{"compound": "Ca and Si co-doped wurtzite AlN (16.7% and 16.7% of cation sites, respectively)", "system": "(0001) film, ε_xx = ε_yy = -3%, single SQS cell (Al32Ca8Si8N48), lowest unconstrained switching pathway found, 48 f.u. switched", "method": "DFT (LDA)", "remark": "not checked against measurements", "ΔE_sw (switching barrier) [meV per formula unit]": 69.5}
{"compound": "polar Pca2₁ phase of HfO2 with 6.25 cat.% Lu and compensating vacancies on 1.56% of O sites", "system": "(001) film, ε_xx = ε_yy = 0%, single SQS cell (Hf30Lu2O63), lowest unconstrained switching pathway found, 32 f.u. switched", "method": "DFT-r2SCAN", "remark": "not checked against measurements; the path passes a structure below both polar states", "ΔE_sw (switching barrier) [meV per formula unit]": 33.1}